First-principles data

DyCoGe in Pnma by r2SCAN (remark: metallic, and in good metals electrons carry most of the heat) → B/G 1.44, compressional wave velocity 4.45 km/s, shear sound velocity 2.67 km/s, average elastic wave velocity vm 2.95 km/s, Debye characteristic temperature 338 K, κph,min 0.80 W/m·K
Cs2CaF4 in I4/mmm by r2SCAN → B/G 2.29, compressional wave velocity 3.76 km/s, shear sound velocity 1.98 km/s, average elastic wave velocity vm 2.21 km/s, Debye characteristic temperature 237 K, κph,min 0.56 W/m·K
AgBiOF2 in Cmcm by r2SCAN → B/G 2.69, compressional wave velocity 3.79 km/s, shear sound velocity 1.89 km/s, average elastic wave velocity vm 2.12 km/s, Debye characteristic temperature 253 K, κph,min 0.68 W/m·K
YSc2Zr in C2/m by r2SCAN (remark: metallic, and in good metals electrons carry most of the heat) → B/G 1.84, compressional wave velocity 4.65 km/s, shear sound velocity 2.61 km/s, average elastic wave velocity vm 2.90 km/s, Debye characteristic temperature 289 K, κph,min 0.62 W/m·K
Ti3Ni2Pd in P4/mmm by r2SCAN (remark: metallic, and in good metals electrons carry most of the heat) → B/G 2.83, compressional wave velocity 5.68 km/s, shear sound velocity 2.78 km/s, average elastic wave velocity vm 3.13 km/s, Debye characteristic temperature 385 K, κph,min 1.1 W/m·K
PrNbO4 in C2/c by r2SCAN → B/G 2.71, compressional wave velocity 5.23 km/s, shear sound velocity 2.60 km/s, average elastic wave velocity vm 2.92 km/s, Debye characteristic temperature 363 K, κph,min 1.0 W/m·K
Ba2Sr3CaS6 in C2/m by r2SCAN+rVV10 → B/G 1.60, compressional wave velocity 5.03 km/s, shear sound velocity 2.94 km/s, average elastic wave velocity vm 3.26 km/s, Debye characteristic temperature 318 K, κph,min 0.65 W/m·K
La2ZnSnBi3 in P-4m2 by r2SCAN+rVV10 (remark: metallic, and in good metals electrons carry most of the heat) → B/G 1.87, compressional wave velocity 3.34 km/s, shear sound velocity 1.86 km/s, average elastic wave velocity vm 2.08 km/s, Debye characteristic temperature 199 K, κph,min 0.41 W/m·K
La5Bi3 in P63/mcm by r2SCAN+rVV10 (remark: metallic, and in good metals electrons carry most of the heat) → B/G 1.91, compressional wave velocity 3.38 km/s, shear sound velocity 1.88 km/s, average elastic wave velocity vm 2.09 km/s, Debye characteristic temperature 192 K, κph,min 0.38 W/m·K
Rb2Nb3O5Cl7 in C2/c by r2SCAN → B/G 2.13, compressional wave velocity 4.09 km/s, shear sound velocity 2.20 km/s, average elastic wave velocity vm 2.45 km/s, Debye characteristic temperature 256 K, κph,min 0.58 W/m·K
C14H14CdN2O5S2 in C2/c by r2SCAN+rVV10 → B/G 2.67, compressional wave velocity 3.84 km/s, shear sound velocity 1.92 km/s, average elastic wave velocity vm 2.15 km/s, Debye characteristic temperature 294 K, κph,min 0.90 W/m·K
Sr3MnTi2O9 in P-3m1 by r2SCAN+U → B/G 1.52, compressional wave velocity 8.15 km/s, shear sound velocity 4.83 km/s, average elastic wave velocity vm 5.34 km/s, Debye characteristic temperature 703 K, κph,min 1.9 W/m·K
La2Pd3AuSi4 in P-4m2 by r2SCAN (remark: metallic, and in good metals electrons carry most of the heat) → B/G 2.21, compressional wave velocity 5.03 km/s, shear sound velocity 2.67 km/s, average elastic wave velocity vm 2.99 km/s, Debye characteristic temperature 336 K, κph,min 0.82 W/m·K
NiRh3Zn4 in P4/mmm by r2SCAN (remark: metallic, and in good metals electrons carry most of the heat) → B/G 2.34, compressional wave velocity 5.41 km/s, shear sound velocity 2.82 km/s, average elastic wave velocity vm 3.16 km/s, Debye characteristic temperature 401 K, κph,min 1.1 W/m·K
Sr7Ir4O19 in P-1 by r2SCAN → B/G 1.91, compressional wave velocity 5.08 km/s, shear sound velocity 2.82 km/s, average elastic wave velocity vm 3.14 km/s, Debye characteristic temperature 397 K, κph,min 1.1 W/m·K
BaCr(PO4)2 in P-3 by r2SCAN+U → B/G 1.75, compressional wave velocity 5.09 km/s, shear sound velocity 2.90 km/s, average elastic wave velocity vm 3.22 km/s, Debye characteristic temperature 410 K, κph,min 1.1 W/m·K
Ti4Sn(PO4)6 in R-3 by r2SCAN → B/G 1.27, compressional wave velocity 6.68 km/s, shear sound velocity 4.15 km/s, average elastic wave velocity vm 4.57 km/s, Debye characteristic temperature 579 K, κph,min 1.5 W/m·K
MnPt2 in Cmcm by r2SCAN (remark: metallic, and in good metals electrons carry most of the heat) → B/G 2.52, compressional wave velocity 4.33 km/s, shear sound velocity 2.20 km/s, average elastic wave velocity vm 2.47 km/s, Debye characteristic temperature 298 K, κph,min 0.80 W/m·K
Eu2MgH6 in P-3m1 by r2SCAN → B/G 1.21, compressional wave velocity 4.48 km/s, shear sound velocity 2.81 km/s, average elastic wave velocity vm 3.10 km/s, Debye characteristic temperature 410 K, κph,min 1.1 W/m·K
Sc2SiS in R-3m by r2SCAN (remark: metallic, and in good metals electrons carry most of the heat) → B/G 1.79, compressional wave velocity 6.77 km/s, shear sound velocity 3.83 km/s, average elastic wave velocity vm 4.26 km/s, Debye characteristic temperature 474 K, κph,min 1.1 W/m·K
CsLuP2O7 in P21/c by r2SCAN → B/G 1.50, compressional wave velocity 4.36 km/s, shear sound velocity 2.59 km/s, average elastic wave velocity vm 2.87 km/s, Debye characteristic temperature 337 K, κph,min 0.83 W/m·K
BaEu2ZnO5 in Pnma by r2SCAN → B/G 2.19, compressional wave velocity 5.20 km/s, shear sound velocity 2.77 km/s, average elastic wave velocity vm 3.09 km/s, Debye characteristic temperature 378 K, κph,min 1.0 W/m·K
In3AsTe3 in Cm by r2SCAN+rVV10 → B/G 1.90, compressional wave velocity 3.17 km/s, shear sound velocity 1.76 km/s, average elastic wave velocity vm 1.96 km/s, Debye characteristic temperature 181 K, κph,min 0.36 W/m·K
Eu3Rh4Pb13 in Pm-3n by r2SCAN (remark: metallic, and in good metals electrons carry most of the heat) → B/G 2.61, compressional wave velocity 2.93 km/s, shear sound velocity 1.48 km/s, average elastic wave velocity vm 1.66 km/s, Debye characteristic temperature 167 K, κph,min 0.37 W/m·K
Ta2VSe4S2 in R3m by r2SCAN+rVV10 (remark: metallic, and in good metals electrons carry most of the heat) → B/G 1.74, compressional wave velocity 3.49 km/s, shear sound velocity 1.99 km/s, average elastic wave velocity vm 2.21 km/s, Debye characteristic temperature 239 K, κph,min 0.55 W/m·K
SrCu4Bi in F-43m by r2SCAN (remark: metallic, and in good metals electrons carry most of the heat) → B/G 3.97, compressional wave velocity 3.51 km/s, shear sound velocity 1.53 km/s, average elastic wave velocity vm 1.72 km/s, Debye characteristic temperature 197 K, κph,min 0.54 W/m·K
Nb4Mn3Fe in Pmmm by r2SCAN (remark: metallic, and in good metals electrons carry most of the heat) → B/G 2.45, compressional wave velocity 6.27 km/s, shear sound velocity 3.22 km/s, average elastic wave velocity vm 3.61 km/s, Debye characteristic temperature 443 K, κph,min 1.2 W/m·K
Cs4PbU3S12 in Im-3m by r2SCAN+rVV10 → B/G 1.82, compressional wave velocity 4.15 km/s, shear sound velocity 2.34 km/s, average elastic wave velocity vm 2.60 km/s, Debye characteristic temperature 252 K, κph,min 0.52 W/m·K
Sc8CoNi2 in C2/m by r2SCAN (remark: metallic, and in good metals electrons carry most of the heat) → B/G 2.25, compressional wave velocity 5.29 km/s, shear sound velocity 2.79 km/s, average elastic wave velocity vm 3.12 km/s, Debye characteristic temperature 346 K, κph,min 0.84 W/m·K
Sr(ClO4)2·4H2O in P-1 by r2SCAN+rVV10 → B/G 2.82, compressional wave velocity 3.94 km/s, shear sound velocity 1.93 km/s, average elastic wave velocity vm 2.17 km/s, Debye characteristic temperature 296 K, κph,min 0.91 W/m·K
LuVO3 in Pnma by r2SCAN+U → B/G 2.14, compressional wave velocity 6.31 km/s, shear sound velocity 3.39 km/s, average elastic wave velocity vm 3.78 km/s, Debye characteristic temperature 507 K, κph,min 1.5 W/m·K
Sr2Mn2O4Te in Pnma by r2SCAN → B/G 1.96, compressional wave velocity 4.93 km/s, shear sound velocity 2.72 km/s, average elastic wave velocity vm 3.03 km/s, Debye characteristic temperature 346 K, κph,min 0.85 W/m·K